First-principles data

Cd₇ZnSe₅Te₃ (P3m1, #156), phosphorus substituting for selenium (site 3 of 5), 1 in 15 by PBEsol => energy of substitution 1.71 eV
Ti2Bi (I4/mmm), Sn substituting for Bi, 1 in 10 by PBEsol => energy of substitution -0.40 eV
hafnium silicide Hf₃Si₂ (P4/mbm, #127), lead substituting for silicon, 1 in 12 by r2SCAN+rVV10 => energy of substitution 2.62 eV
HfZrAl₄ intermetallic (F4̄3m, #216), niobium substituting for zirconium, 1 in 4 by PBEsol => energy of substitution 0.84 eV
Ag₂CuAsO₄ (P1, #1), potassium substituting for silver (8-fold site), 1 in 10 by r2SCAN => energy of substitution -2.87 eV
triclinic BiNbO₄, silicon substituting for oxygen (site 6 of 8), 1 in 16 by SevenNet-l3i5 (machine-learned potential) => energy of substitution 5.02 eV
gallium aluminum arsenide Ga₅Al₃As₈ (R3m, #160), beryllium substituting for aluminum (site 2 of 3), 1 in 9 by PET-OMat-S (machine-learned potential) => energy of substitution 0.83 eV
NbIrNiZn intermetallic (I4̄m2, #119), cobalt substituting for nickel, 1 in 8 by r2SCAN => energy of substitution 0.26 eV
Mg₃Ir₃ZnGa₂ intermetallic (P6̄2m, #189), silver substituting for iridium, 1 in 9 by LDA (remark: doubtful: it includes the strain energy of another functional's geometry) => energy of substitution 0.91 eV
tetragonal Pt₃Al (P4/mbm, #127), scandium substituting for aluminum, 1 in 8 by vdW-DF-C09 (remark: doubtful: it includes the strain energy of another functional's geometry) => energy of substitution -1.49 eV
AlB₃P₄ (R3m, #160), nitrogen substituting for phosphorus (site 3 of 4), 1 in 16 by mBEEF (remark: doubtful: it includes the strain energy of another functional's geometry) => energy of substitution -2.52 eV
magnesium iridium rhodium germanide Mg₄IrRhGe₂ (P6̄m2, #187), aluminum substituting for germanium (next to 3 Ir), 1 in 8 by PBEsol => energy of substitution -0.08 eV
HgSbP (P3m1), S substituting for P, 1 in 24 by BLYP (remark: doubtful: it includes the strain energy of another functional's geometry) => energy of substitution 0.00 eV
alpha-GeSe, bismuth substituting for selenium, 1 in 16 by LDA (remark: doubtful: it includes the strain energy of another functional's geometry) => energy of substitution 1.55 eV
Ga₃Al₅As₇Sb (Cm, #8), silicon substituting for gallium (site 2 of 3), 1 in 6 by PBEsol (remark: doubtful) => energy of substitution 1.26 eV
Ti₅Ru₆Zn intermetallic (C2/m, #12), hafnium substituting for titanium (site 2 of 3), 1 in 10 by r2SCAN => energy of substitution 0.13 eV
In₆N₃PAs₂ (P3m1, #156), zinc substituting for indium (site 1 of 6), 1 in 18 by r2SCAN => energy of substitution -0.10 eV
tantalum silicide TaSi₂ (P3₂12, #153), titanium substituting for silicon, 1 in 18 by r2SCAN => energy of substitution 0.84 eV
Ga₂Se₂Te (I4₁md, #109), silver substituting for gallium, 1 in 12 by PBEsol => energy of substitution 2.31 eV
MgRhZn intermetallic (I4mm, #107), silver substituting for magnesium, 1 in 9 by HSE06 (remark: doubtful: it includes the strain energy of another functional's geometry) => energy of substitution 0.74 eV
antiperovskite Co₃PdN, nickel substituting for palladium, 1 in 8 by PBEsol => energy of substitution 0.22 eV
ZrInSeS (R3m, #160), tungsten substituting for zirconium, 1 in 7 by r2SCAN-L (remark: doubtful: it includes the strain energy of another functional's geometry) => energy of substitution 3.41 eV
calcium ruthenium phosphide CaRu₆P₄ (P6̄m2, #187), sulfur substituting for phosphorus (9-fold site), 1 in 12 by r2SCAN+rVV10 => energy of substitution 1.37 eV
Ca2Ir4NiP3 (P-4m2), Mn substituting for Ir (site 3 of 3), 1 in 12 by r2SCAN => energy of substitution 0.61 eV
LaPdAgAl₂ intermetallic (Cmme, #67), zinc substituting for aluminum (5-fold site), 1 in 12 by PBEsol => energy of substitution 0.64 eV
In₃Ga₄P₄As₃ (R3m, #160), antimony substituting for phosphorus (next to 4 In), 1 in 12 by LDA (remark: doubtful: it includes the strain energy of another functional's geometry) => energy of substitution 0.75 eV
rhombohedral BaBiO3 (R-3), Mn substituting for Bi (site 2 of 2), 1 in 6 by r2SCAN => energy of substitution -2.25 eV
TiAl₂ intermetallic (P6₃/mmc, #194), vanadium substituting for titanium, 1 in 12 by HSE06 => energy of substitution 0.97 eV
zirconium titanium vanadium carbide ZrTi₂V₃C₆ (C2/m, #12), manganese substituting for titanium, 1 in 4 by HSE06 (remark: doubtful: it includes the strain energy of another functional's geometry) => energy of substitution 3.45 eV
Mo₄S₂Se₃Te₃ (P1, #1), arsenic substituting for tellurium (site 3 of 3), 1 in 6 by r2SCAN+D3(BJ)+SOC (remark: doubtful: it includes the strain energy of another functional's geometry) => energy of substitution 0.71 eV
CuBS2 (I-42d), Co substituting for Cu, 1 in 8 by PBEsol => energy of substitution 0.85 eV
MoSi2-type Ti2Pd (I4/mmm), W substituting for Pd, 1 in 9 by r2SCAN+D3(BJ)-ATM (remark: doubtful) => energy of substitution 1.50 eV